{"compound": "AgMg₄O₁₆Ti₅(010) surface", "space_group": "P1", "method": "DFT-r2SCAN", "surface energy [J/m^2]": 1.05}
{"compound": "Li₃Te₈Tm₄", "space_group": "P3̄m1", "method": "r2SCAN+rVV10", "formation energy [eV atom⁻¹]": -1.44}
{"compound": "2H-MoSe2", "space_group": "P63/mmc", "method": "vdW-DF3-opt2", "crystal density [g cm⁻³]": 6.82, "E_compound − E_competing phases [meV per atom]": 7, "experimental value": "density 6.9 g/cm³ (2H)"}
{"compound": "N₃W₂(011) surface", "space_group": "Cm", "method": "DFT-r2SCAN", "surface energy [J/m^2]": 2.40}
{"compound": "Cd₂CuInS₄", "space_group": "Cm", "method": "the study of doping limits (r2SCAN, against HSE06's band edges)", "n-type Fermi-level pinning position below the conduction band edge [eV]": -0.11, "p-type Fermi level limit above Ev [eV]": 0.44, "doping limit (lesser of n-type and p-type) [eV]": -0.11}
{"compound": "Ca₂O₈Pt₃", "space_group": "C2/m", "method": "DFT-r2SCAN", "formation energy [eV atom⁻¹]": -1.52}
{"compound": "InLuRh", "space_group": "Pnma", "method": "DFT-r2SCAN", "elastic shear modulus [GPa]": 26, "Young modulus [GPa]": 74}
{"compound": "Cd₂S₃Zn", "space_group": "Imm2", "method": "evGW0 from r2SCAN", "minimum vertical QP gap in eigenvalue-only self-consistent GW with fixed W (evGW0) [eV]": 2.75}
{"compound": "sinhalite (AlBMgO₄)", "method": "DFT-r2SCAN", "self-trapped hole (STH) level above Ev [eV]": 2.48, "hole self-trapping energy [eV]": 0.94}
{"compound": "BaF₁₀Te₂", "space_group": "C2/c", "method": "r2SCAN+rVV10", "theoretical direct band gap [eV]": 5.73}
{"compound": "Au₂Bi₂K", "space_group": "I4/mmm", "system": "NSP calculation", "method": "DFT-r2SCAN", "formation energy [eV atom⁻¹]": -0.08}
{"compound": "In₄S₃", "space_group": "Pnnm", "system": "start: r²SCAN", "method": "G0W0 from r2SCAN", "lowest direct r2SCAN+G0W0 bandgap [eV]": 1.24, "r2SCAN-based G0W0 direct–fundamental gap difference [eV]": 0.02}
{"compound": "HgCdTeSe", "space_group": "R3m", "system": "interstitial Cd", "method": "a hydrogen-like model (on r2SCAN+rVV10's band mass)", "remark": "a hydrogen-like estimate", "depth of the defect donor level from the conduction band edge (HSE06 hybrid functional) [eV]": 0.00, "HSE06 energy separation between the deepest defect level and the nearest band edge [eV]": 0.02}
{"compound": "double perovskite NdO₆Sr₂Ta", "method": "DFT-r2SCAN", "bulk modulus [GPa]": 141}
{"compound": "Cu₂K₂Te₅(110) surface", "space_group": "Cmcm", "method": "DFT-r2SCAN", "surface energy [J/m^2]": 0.26}
{"compound": "FeO₈W₂Y", "space_group": "P1̄", "method": "r2SCAN+U", "bulk modulus [GPa]": 152}
{"compound": "Al₂OTi₃", "space_group": "P4₁32", "method": "DFT-r2SCAN", "bulk modulus [GPa]": 158}
{"compound": "ScSbS3", "space_group": "P21/m", "method": "r2SCAN+rVV10", "magnetic moment [Bohr magnetons per atom]": 0.00}
{"compound": "Bi₂OSe₂", "space_group": "P4/nmm", "system": "As at the Se position (As_Se)", "method": "r2SCAN+rVV10, against HSE06's band edges", "min(ET − EV, EC − ET) for the deepest defect level [eV]": 0.40, "donor ionization energy [eV]": 0.70, "arsenic acceptor depth relative to the valence band edge [eV]": 0.40}
{"compound": "Al₂Ca₅Sb₆(120) surface", "space_group": "Pbam", "method": "DFT-r2SCAN", "remark": "perhaps lowered by a distortion", "surface energy [J/m^2]": 0.68}
{"compound": "As₁₂CaRu₄", "space_group": "Im3̄", "method": "DFT-r2SCAN", "bulk modulus [GPa]": 133}
{"compound": "Ba₄O₁₀Ti₃", "space_group": "Cmce", "method": "r2SCAN+rVV10", "mean atomic volume [Å^3/atom]": 14.8}
{"compound": "Ga₂₃N₂₄O₂₄SbZn₂₄", "space_group": "Cm", "method": "DFT-r2SCAN", "formation energy [eV atom⁻¹]": -1.05}
{"compound": "BCo₄U(101̄0) surface", "space_group": "P6/mmm", "method": "DFT-r2SCAN", "surface energy [J/m^2]": 2.25}